Within HSEsol, the (11-20) facet of indium gallium aluminum arsenide InGaAlAs3 (P3m1) (4.1 Å slab) is found to have an electron affinity of 3.47 eV.
Within r2SCAN+rVV10, a 2D sheet of Ge2Sc2Se5 (P-3m1) (1 ML) is found to have a mean distance to the nearest neighbour of 2.709 Å, a height between the outermost atoms of 12.74 Å and a lattice constant a of 3.911 Å.
A neutral missing Ga atom in alpha-Ga2O3 (40-atom supercell, O-rich conditions) was studied in r2SCAN+rVV10 (remark: doubtful: it includes the strain energy of another functional's geometry), where its defect formation energy equals 4.49 eV.
Within revPBE, a La-on-Ca substitution in fluorite CaF2 (on 1 of 8 sublattice sites) (remark: doubtful) is found to have a net spin moment of the cell of 0.926 μB and a largest spin moment on one atom of 0.267 μB.
intermetallic Co2Pd (11-20) (P-3m1) (3.9 Å slab) was studied in PBE, where its mean distance to the nearest neighbour equals 2.404 Å, its distance between the film's outermost nuclei equals 2.771 Å and its shortest distance between two atoms equals 2.244 Å.
The (001) surface of PtBiTe (P213) (13.5 Å film) was studied in optB88-vdW (remark: doubtful: it includes the strain energy of another functional's geometry), where its surface energy equals 0.56 J/m2.
A (001)-oriented film of magnesium oxide MgO (approximately 10 Å thick) was studied in HSE06, where its calculated band gap equals 4.97 eV.
In2GaP2As (Cm) was studied in r2SCAN, where its mean distance from In to its 4 nearest neighbours equals 2.570 Å.
ZnMg2Si3N6 (Cm) was studied in PBE+D3(BJ), where its mean distance from Zn to its 4 nearest neighbours equals 1.997 Å and its mean distance from Mg to its 4 nearest neighbours equals 1.993 Å.
Within r2SCAN, Cd4ZnHgSSe5 (P1) is found to have a volume of 27.3 Å³/atom.
the yttrium scandium indium nitride YSc2InN4 (I-4m2) (+2.25% biaxial strain in the (001) plane) was studied in PBEsol, where its lattice constant a equals 4.732 Å and its lattice constant c equals 9.112 Å.
Within r2SCAN, a neutral Se-on-Pt antisite in PtSeTe (P3m1) (27-atom cell, μi = μi(pure element)) is found to have a defect formation energy of 1.87 eV.
Within r2SCAN, Al6P2As3Sb (Cm) is found to have a density of 3.429 g/cm³, a mean distance to the nearest neighbour of 2.424 Å, a lattice constant a of 17.50 Å, a lattice constant b of 4.024 Å, a lattice constant c of 8.062 Å and a β of the conventional cell of 103.3 °.
Within PBEsol, intermetallic Fe2Co2PtNi (Amm2) is found to have a density of states within about 0.2 eV of the Fermi level of 0.850 states/eV per atom, a spin polarisation near the Fermi level of -57.65 % and a largest spin moment on one atom of 2.773 μB.
Within PET-MAD-S 1.6+D3(BJ) (machine-learned potential), ordered GaAs0.8Sb0.2 (R3m) is found to have a shear modulus (Hill average) of 38.56 GPa, a Young's modulus (Hill average) of 95.83 GPa, an elastic constant C11 of 118.8 GPa, an elastic constant C12 of 36.01 GPa, an elastic constant C13 of 29.47 GPa and an elastic constant C33 of 131.4 GPa.
Within PBEsol, Fe3Ni2 (R-3m) is found to have a lattice constant a of 3.972 Å, a lattice constant c of 12.10 Å, a density of 8.584 g/cm³, a mean distance to the nearest neighbour of 2.398 Å and a shortest distance between two atoms of 2.384 Å.
Within PBEsol+D3, Ga2NAs (11-20) (R3m) (5.4 Å slab) is found to have an electron affinity of 4.60 eV.
Within SevenNet-0 (machine-learned potential), a 2D sheet of hafnium vanadium sulfide HfVS4 (C2/m) (1 ML) (remark: doubtful: it includes the strain energy of another functional's geometry) is found to have an energy of formation of -1.15 eV/atom.
Ni3W2Si Laves phase was studied in PBE, where its volume equals 12.3 Å³/atom.
Within LDA, a 2D sheet of Bi2SbGaTe6 (Cm) (1 ML) (remark: doubtful) is found to have an electron affinity of 5.07 eV.
intermetallic PdAuSn8 (C222) was studied in MACE-MPA-0 (machine-learned potential), where its lowest optical phonon at the zone centre (negative if imaginary) equals 27.56 cm⁻¹.
Within PBE, a W-on-Mo substitution in Cr3Si-type Mo3Si (8.33% W-doped) is found to have a density of states within about 0.4 eV of the Fermi level of 0.469 states/eV per atom.
Within PBE+D4, the gallium aluminum oxide GaAlO3 (R-3) (remark: doubtful: it includes the strain energy of another functional's geometry) is found to have an energy of formation of -2.51 eV/atom.
Within PBE, a neutral Se vacancy (site 3 of 3) in HfSnSSe3 (P3m1) (24-atom cell) (remark: doubtful: the moment doesn't fit the electron count, so bands are partly filled on this k-mesh) is found to have a net spin moment of the cell of 1.448 μB and a largest spin moment on one atom of 0.467 μB.
Within PBE, the (110) facet of silver cadmium antimonide AgCdSb (F-43m) (11.6 Å slab) is found to have a work function of 4.47 eV.
Within LDA, a neutral missing O atom (next to 5 Mg and 1 Zn) in magnesium zinc oxide Mg2ZnO3 (P2_1/m) (24-atom cell, μi = μi(pure element)) is found to have a defect formation energy of 6.65 eV.
Within WC, a Sb-on-Se substitution in a sheet of ordered InSe0.5S0.5 (on 1 of 8 sublattice sites) is found to have an electron affinity of 5.48 eV.
Within optB86b-vdW, the lead tin oxide PbSn3O4 (Amm2) (remark: doubtful: the gap is so narrow that the bands may be inverted) is found to have a hole mass (harmonic mean over directions) of 1.683 m_e.
A (10-10)-oriented film of ordered W0.5Mo0.5Ge (thickness of about 8 Å, with substitution of the outermost Ge by P) was studied in PBEsol, where its mean distance to the nearest neighbour equals 2.479 Å, its height between the outermost atoms equals 7.069 Å and its distance from a replaced site to the nearest atom of the rest of the film equals 2.442 Å.
In3P2As (Cm) was studied in PBE, where its mean distance from In to its 4 nearest neighbours equals 2.608 Å.
Within PBEsol, a neutral Si-on-Ge antisite (4-fold site) in ordered Ge1.5Si1.5N4 (Imm2) (28-atom cell, μi = μi(pure element)) (remark: doubtful: it includes the strain energy of another functional's geometry) is found to have a defect formation energy of -1.78 eV.
intermetallic VAl (110) (P4/mmm) (3.8 Å slab) was studied in PBE, where its calculated band gap equals 0.00 eV.